{"compound": "B1 cadmium(II) sulfide", "system": "neutral Li interstitial (Liᵢ), 32-atom supercell", "method": "optB88-vdW", "remark": "doubtful", "net spin magnetization integrated over the cell [μB]": 0.001, "maximum local spin moment [μB]": 0.000}